crystal & space group & method & bulk modulus [GPa] \\
\hline
MoMn3N4 & #121 & r2SCAN & 127 \\